We ran r2SCAN on migration of the tin interstitial in diamond-cubic Ge (path: the lowest for long-range travel, charge +2) (remark: a rival form or path lies close; this method missed its lab check) and found that its diffusion barrier at -1.5% volume change under isotropic (hydrostatic) strain is 1.291 eV, its diffusion barrier at +1.5% volume change under isotropic (hydrostatic) strain is 1.289 eV, its activation energy for migration in the most favorable orientation, (001) biaxial strain of -2% is 1.289 eV, its activation energy for migration in the most favorable orientation, (001) biaxial strain of +2% is 1.275 eV, its migration energy at -1% strain under uniaxial stress along [110], most favorable orientation is 1.277 eV and its migration energy at +1% strain under uniaxial stress along [110], most favorable orientation is 1.265 eV.
When the gas-phase electron–SnF2(OH) collision process yielding the SnF(OH)⁺ fragment ion, a neutral F atom and 2 free electrons is calculated with B2GP-PLYP-D3(BJ)//ωB97X-D3(BJ) (remark: not checked against measurements), the 0 K thermochemical limit for the reaction is 12.88 eV.
We ran rev-vdW-DF2 on the CCCHO/Mo(111) adsorption system and found that its smallest bond length between C of the adsorbate and Mo of the surface is 2.07 Å, its smallest bond length between O of the adsorbate and Mo of the surface is 2.13 Å, its maximum C-C bond length within the adsorbate is 1.49 Å, its length of the C–H bond in the adsorbed state is 1.10 Å and its length of the C–O bond in the adsorbed state is 1.44 Å.
We ran r2SCAN+rVV10//rev-vdW-DF2 on CH2C(O)CHC(CH)O* + O* -> CH2C(O)CHC(C)O* + OH* on Rh (211) (remark: not checked against measurements; the slab's lower magnetic state isn't used) and found that its energy of reaction with all species adsorbed separately is -0.42 eV.
When substitutional calcium on the aluminum site in α-Al2O3 [R-3c] (in the growth that favours it most, with chemical potentials relative to the elements of -5.62 eV for Ca and -6.62 eV for Al) is calculated with r2SCAN with HSE06 band edges (remark: not checked against measurements), the defect formation energy at the valence band maximum (q = +1) is 4.34 eV, the defect formation energy at the valence band maximum (q = -1) is 5.55 eV and the formation energy with the Fermi level at midgap is 1.49 eV.
When the reaction O-H* + O-Zr(NMe2)3* → (O)2Zr(NMe2)2* + HNMe2 (later ligand exchange; following O-H* + Zr(NMe2)4 → O-Zr(NMe2)3* + HNMe2; the grafted Zr is bonded to one O of the surface) on OH-covered a-SiO2 with 4.1 OH nm⁻² (1.45 nm² cell) is calculated with ωB97M-V//r2SCAN+rVV10 (remark: not checked against measurements; one patch of a glass that a learned potential made), the best-site reaction energy, products separated is -0.24 eV.
We ran HSE06-D3(BJ)//r2SCAN+rVV10 with a ωB97M-V cluster correction on the reaction GeH3* + H* → GeH2* + H2(g) (elimination from an adsorbed fragment; the group's H leaves with the other site's H) at two bonded surface atoms (Ge-GeH3 and Ge-H) on hydrogen-passivated silicon (110) surface outside the reaction site (1.25 nm² cell) (remark: not checked against measurements; may be too high, as the path was followed without spin) and found that its activation energy is 2.28 eV.
We ran LAK ΔSCF on r2SCAN geometries on an O atom (neighbours Zn at 1.94 Å (which has 5 O), In at 2.00 Å (5 O), In at 2.08 Å (5 O); 3.76 Å from the defect) at interstitial H (charge -1; as H on metal; nearest metals In at 1.7 Å, Zn at 2.4 Å, Zn at 2.4 Å, Zn at 2.5 Å and In at 2.8 Å) in amorphous 3:1:2 indium-gallium-zinc oxide (remark: not checked against measurements; a learned potential made the glass; usually not the lowest form at this charge; without the cell's charged background, about 0.2 eV higher per unit of positive charge) and found that its O 1s core-level binding energy shift relative to the O average in the defect-free film is -0.85 eV.
When one Sn atom on free-standing pristine monolayer 1T-ZrS2 (where it lands, in a periodic sheet of 48 atoms) is calculated with r2SCAN+rVV10 (remark: the spin state depends on the k-mesh), the highest occupied eigenvalue aligned to the electrostatic vacuum potential on the atom's side is -4.87 eV and the bottom empty electronic level, measured from the vacuum level on the side where the atom sits is -4.76 eV.
When the dissociation of gaseous CoO(OH) into CoO and OH is calculated with r2SCAN-D4//ωB97X-D3(BJ) (remark: not checked against measurements), the energy required to break the bond at T = 0 K is 4.03 eV.
When the splitting of a free TiCl2(OH) molecule into neutral TiCl(OH) and Cl fragments is calculated with ωB97M-V//ωB97X-D3(BJ) (remark: not checked against measurements), the energy required to break the bond at T = 0 K is 4.65 eV.
We ran B3LYP-D4/C-PCM on rupture of the silicon–oxygen bond of the low-k organosilicate model compound Si(CH3)3-OSiH3 by the H2F3⁻ anion in an aqueous medium (3 further explicit waters, etchant at 1 mol/L, direct path with no adduct) (remark: this method missed its lab check) and found that its ΔG at 25 °C from the lower to the upper of the two points defining the ωB97M-V barrier is 100.0 kJ/mol.
When initially bare diamond(100), with symmetric dimers (2×1), after adsorbing 19.8 H per nm² (1.01 nm² cell) is calculated with r2SCAN+rVV10 (remark: a rebuilt layer, which a real surface needn't reach; from a provisional projection; r2SCAN+rVV10's magnetism here may be an artefact), the back-bond strength as mean ICOHP before modification, C–C bonds that stay intact at surface C bonding to 1 added H is -12.84 eV and the final-state average ICOHP of the unbroken back bonds to C of surface C atoms having 1 added H neighbors is -10.15 eV.
We ran r2SCAN ΔSCF on Sn on Hf's site next to interstitial O in monoclinic HfO2 [P21/c] (charge +2, atom: O with 2 O at 1.46 to 1.51 Å and 2 Hf at 2.26 to 2.60 Å, part of the defect) (remark: such values missed their lab check) and found that its initial-state contribution to the O 1s core-level shift relative to the average over O sites in the perfect crystal is 6.12 eV.
When W on Si's site in diamond cubic Si [Fd-3m] (charge 0, spin 1, about Td symmetry) is calculated with HSE06, the summed spin population Σρ(Si) is 0.36 electrons and the summed spin population Σρ(W) is 1.65 electrons.
We ran ωB97X-D3(BJ) on gaseous SnMe2(OMe)2 (name: dimethoxodimethyltin) and found that its zero-point vibrational energy is 4.239 eV.
We ran transition-state theory on ωB97M-V//r2SCAN+rVV10 on the reaction [C6H4N3]* + MoO2Cl2 → Cl* + [C6H4N3]MoO2Cl at a full inhibitor layer of benzotriazole (bound by benzotriazole + NH2* → C6H4N3* + NH3; 3.4 per nm²) on amorphous Si3N4 film surface with NH2 and NH site densities of 4.3 and 4.3 nm⁻², respectively (1.16 nm² cell, gas at 10 Pa) (remark: not checked against measurements; an unconfirmed saddle; its edge-sharing tetrahedra may be unusually reactive; one patch of a glass that a learned potential made; the slab has a lower form; with estimated vibrations) and found that its log10 of the net rate per site in s⁻¹ at 250 °C, ignoring competing reactions is -5.8, its log10 of the net rate per site in s⁻¹ at 400 °C, ignoring competing reactions is -4.6 and its log10 of the net rate per site in s⁻¹ at 550 °C, ignoring competing reactions is -3.8.
We ran DLPNO-CCSD(T)/CBS//B3LYP-D4 plus ωB97M-V/SMD solvation with no outer waters on the complexation equilibrium [Zn(H2O)6]²⁺ + C2H3O2⁻ ⇌ [Zn(C2H3O2)(H2O)5]⁺ + H2O in water (ligand, in any protonation state: acetate) (remark: the same calculation in ωB97M-V/SMD missed its lab check; the method's mean absolute error on like measurements is 9.5 log units) and found that its log₁₀ K_bind (25 °C) is 7.2.
When the band of the skeletal bend at Ru bonded to C and 9 Ru (mixed with the skeletal bend at CH2 bonded to C and three Ru; antisymmetric Ru-C stretch of CH2 bonded to C and three Ru; one mode per cell) at the reacting site before the step Et* + H* → C2H6 (earlier: C2H6 dissociates at a bond to H) on bare ruthenium (0001) substrate (1.0 nm² cell) is calculated with r2SCAN+rVV10 (remark: such values missed their lab check in r2SCAN+rVV10), the band position (harmonic approximation) is 332 cm-1 and the ω_harm (D in place of H) is 281 cm-1.
When gaseous Ru(PhEt)(tBu-dad) (PhEt: ethylbenzene, tBu-dad: 1,4-di-tert-butyl-1,4-diazabutadiene) is calculated with PBE0-D3(BJ), the electric dipole moment is 1.03 D, the HOMO energy level is -4.37 eV, the computed ΔE_HOMO-LUMO is 3.59 eV, the zero-point energy (ZPE) is 1183.7 kJ/mol, the standard molar entropy at 298 K is 634 J/(mol K) and the wavenumber of the strongest IR-active mode in the harmonic approximation is 1248 cm-1.
We ran optB88-vdW//rev-vdW-DF2 on AlCpI adsorbed on Al/Ir-terminated IrAl(110) (remark: the same calculation in rev-vdW-DF2 missed its lab check) and found that its formation energy taking Al(s), CH4(g), HI(g) and H2(g) as the reference states is 1.67 eV.
We ran PBE0-D3(BJ)//ωB97X-D3(BJ) on the gas-phase dissociative electron attachment e⁻ + Ta(vinyl)Cl4 → Ta(vinyl)Cl3⁻ (rearranged) + Cl (remark: not checked against measurements) and found that its 0 K thermochemical limit for the reaction is 1.54 eV.
We ran r2SCAN on an H atom (neighbours Ga at 1.65 Å (which has 3 O), Zn at 1.70 Å (3 O); nearest O at 2.52 and 2.75 Å) at an O vacancy holding two H (charge +2; as one H on metal and a hydroxyl; the missing O was bonded to 1 In, 1 Ga and 2 Zn; nearest metals Ga at 1.9 Å, Zn at 2.1 Å, Zn at 2.5 Å, In at 2.6 Å and Ga at 3.5 Å) in amorphous InGaZnO4 (cooled at 3 K/ps) (remark: such values missed their lab check, which had only other elements; a learned potential made the glass; includes a lasting rearrangement of the glass) and found that its ²H NMR quadrupolar coupling parameter C_Q is 0.079 MHz and its electric field gradient asymmetry parameter is 0.27.
When substitutional copper on the silicon site in Si2N2O [Cmc2_1] (charge -2, spin 1/2, about C1 symmetry, nucleus: O with 1 Si at 1.57 Å and 1 Cu at 1.85 Å, 1.85 Å from the atom with the most spin) is calculated with DD-PBE0 on HSE06 geometries, the ¹⁷O A_iso is -34.1 MHz, the b(¹⁷O) in A∥ = a + 2b is -8.60 MHz, the ¹⁷O quadrupole coupling constant is -2.90 MHz and the net spin within the atom's Voronoi cell is 0.045 electrons.
When the reaction Ta(CH3CH(CH2)CH3)I4* + H* → TaI4* + CH3CH(CH3)CH3* on Al-terminated Al3Ta(110) is calculated with r2SCAN+rVV10//rev-vdW-DF2 (remark: the same calculation in rev-vdW-DF2 missed its lab check), the Ea relative to separately adsorbed reactants is 0.48 eV.
When tricarbonyl(1,3-cyclohexadiene)ruthenium adsorbed on a full inhibitor layer of butanethiol (bound by BuSH → C4H9S* + ½ H2; 5.6 per nm²) on clean TiN(100) (1.78 nm² cell) is calculated with r2SCAN+rVV10 (remark: its electronic state is in doubt; the reference layer relaxed to a lower form), the shortest Ru–H distance between the molecule and an inhibitor (Ru in the molecule, H in the inhibitor) is 3.22 Å, the precursor Ru height above the top non-hydrogen atom of the undisturbed layer is 3.8 Å and the Q_Bader(adsorbate) is 0.00 e.
When a polar o-phase (Pca21) Hf0.5Zr0.5O2 (101) film with 8 layers of metal ions and vacuum on both sides (polar axis c, Hf and Zr in alternate planes, with 4 H2O taken up on each face and 1 × (H⁺ taken off on the positive face and H⁺ added on the negative face) per 37 Å² cell) is calculated with one-shot HSE06 on r2SCAN+rVV10 orbitals and geometries (remark: not checked against measurements), the surface energy per unit area (mean of both faces, relative to the crystal and free H2O at 0 K) is -0.3 J m-2, the ΔE vs. bulk m-phase (P21/c) and free H2O at 0 K is -14.9 meV per cation, the E(parent bulk) − E(monoclinic P21/c bulk) is 66.1 meV per cation and the ΔE per cell for H2O uptake by the bare film (ΔE < 0 is favorable) is -9.581 eV.
We ran r2SCAN on a Ga atom (bonded to 4 O; 2.94 Å from the defect) at interstitial H (charge +1; as a hydroxyl; nearest metals Ga at 2.4 Å, Zn at 2.5 Å, Ga at 2.9 Å, In at 3.0 Å and In at 3.0 Å) in amorphous 1:3:2 indium-gallium-zinc oxide (remark: not checked against measurements; a learned potential made the glass; without the cell's charged background, about 0.2 eV higher per unit of positive charge; with the core hole its sign may differ) and found that its initial-state contribution to the Ga 1s binding energy shift from the average over Ga atoms in the defect-free film is -0.13 eV and its defect-induced initial-state shift in the Ga 1s binding energy of the same atom is 0.09 eV.
When gaseous CrOCl2⁻ (anion of: dichlorooxochromium) is calculated with ωB97M-V//ωB97X-D3(BJ), the spin multiplicity of the ground state is 4.
We ran r2SCAN on the Σ15 (5-12)[11-2] symmetric tilt grain boundary in CsCl-type RuAl and found that its site-to-nucleus distance of the largest interstitial site is 2.23 Å.
When substitutional lanthanum on the tungsten site in 2H-WSe2 (in the growth that favours it most, with chemical potentials relative to the elements of -5.51 eV for La and -1.24 eV for W) is calculated with r2SCAN+rVV10 with HSE06 band edges (remark: not converged with the cell's size; not checked against measurements), the defect formation energy at the valence band maximum (q = 0) is 5.22 eV and the defect formation energy at the valence band maximum (q = -2) is 6.55 eV.
We ran ωB97M-V//ωB97X-D3(BJ) on the gas-phase ion-pair formation e⁻ + Hf(NMe2)3(OMe) → Hf(NMe2)3⁺ + OCH3⁻ + e⁻ (remark: not checked against measurements) and found that its 0 K thermochemical limit for the reaction is 9.07 eV.